| Formula | Space group | Method | Result |
|---|---|---|---|
| Cr(NH3)3Br3 | P-1 | r²SCAN+U+rVV10 | net magnetization 0.2 μ_B/atom |
| Hf₂TiRh₅ | Pbam | r2SCAN meta-GGA | real dielectric function ε1(633 nm) 5.1; optical dielectric constant (imaginary part, 633 nm) 23 |